DFT results

We ran DFT (r2SCAN) on Li6CdPb in R-3m and found that its formation energy is -0.29 eV atom⁻¹.
When MnSb4SeS6 in No. 12 is calculated with r2SCAN+rVV10, the formation energy is -0.42 eV atom⁻¹.